Calculated properties

Within PET-OMat-S (machine-learned potential), a neutral Co-on-Mo antisite (site 1 of 2) in MoRuRhCo [Pm] (32-atom cell, from the pure elements) is found to have an E_form of 1.3 eV.
Within DFT-r2SCAN, the point defect Fe_{Ga}⁰ in FeGa4 [Im-3m, no. 229] (25-atom cell, Fe-rich) is found to have an E_form of 0.7 eV.
Within r2SCAN+D3(BJ), a neutral I vacancy in Ag4Br3I [I-42m] (32-atom cell, from the pure elements) (remark: doubtful: it includes the strain energy of another functional's geometry) is found to have an E_form of 2.9 eV.
Within r2SCAN+rVV10, a neutral Ge-on-P antisite in Ca2Co4Ge3P [P4mm] (40-atom cell, from the pure elements) (remark: doubtful: it includes the strain energy of another functional's geometry) is found to have an E_form of 1.2 eV.
A neutral Sn vacancy (next to 4 S and 2 Se) in a sheet of SnSSe (24-atom cell, from the pure elements) was studied in DFT-PBEsol, where its E_form equals 3.9 eV.
Within PET-OMat-S (machine-learned potential), the point defect Zr_{i}⁰ in Zr4ZnGa [I422, no. 97] (24-atom cell, from the pure elements) is found to have an E_form of 3.4 eV.
The point defect Y_{Ru}⁰ (site 2 of 2) in Y5Ru2Au [Fmmm, no. 69] (32-atom cell, from the pure elements) was studied in r2SCAN+SOC (remark: doubtful: it includes the strain energy of another functional's geometry), where its E_form equals 2.7 eV.
The point defect Mg_{Al}⁰ (site 2 of 3) in MgLa2Zn3Al4 [P-4m2, no. 115] (30-atom cell, from the pure elements) was studied in DFT-HSE06 (remark: doubtful: it includes the strain energy of another functional's geometry), where its E_form equals 0.5 eV.